DFT results

tetragonal rutile VO2, O-site H, site fraction 1/16 by r2SCAN => lattice constant a 4.549 Å, lattice constant c 2.840 Å, mean distance from the doped site to its 3 nearest neighbours 2.053 Å, change in volume per atom 0.766 %
Mg2ZrO4 in C2/m by r²SCAN+rVV10 => energy of formation -3.2 eV per atom
Ga3Al3NAs5 in Pm, neutral Al vacancy (next to 2 N), 24-atom cell, from the pure elements by HSE06 (remark: doubtful: it includes the strain energy of another functional's geometry) => defect formation energy 3.5 eV
CmPd3 in Pm-3m, neutral Pd vacancy defect, 32-atom host supercell by PBEsol (remark: doubtful) => density of states within about 0.4 eV of the Fermi level 0.576 states/eV per atom
NbW2SnS8 in P3m1, neutral W vacancy defect (site 2 of 2), 36-atom host supercell by r²SCAN+rVV10 => density of states within about 0.4 eV of the Fermi level 0.249 states/eV per atom
KNi2Sb2P2 in Immm, (100) surface, 15.7 Å film by PBEsol => surface energy 0.9 J/m²
Ga7P3AsSb3 in P1, neutral P vacancy defect (site 1 of 3), 42-atom supercell, elemental reference states by PET-OMat-S (machine-learned potential) => defect formation energy 2.8 eV
Pd2Au3In8 in Cmmm by r2SCAN => calculated band gap 0.0 eV